Calculations on a two-dimensional crystal of gallium(II) sulfide (two layers, turned 180°, S over Ga) with rev-vdW-DF2 yield an ionization potential (IP) of 6.15 eV.